single layer of NbOI2-type NbOCl2, at +2% strain along the metal-oxygen chain axis with the other axis held, relaxed from a polar start by DFT (PBEsol) (remark: not checked against measurements) => 2D stress along the metal-oxygen chain axis (positive if tensile) 1.85 N/m, 2D stress along the halogen-bridged axis (positive if tensile) 0.12 N/m
single layer of NbOI2-type NbOBr2, at +1% biaxial strain, relaxed from a polar start by DFT (PBEsol) (remark: not checked against measurements) => 2D stress along the metal-oxygen chain axis (positive if tensile) 1.05 N/m, 2D stress along the halogen-bridged axis (positive if tensile) 0.71 N/m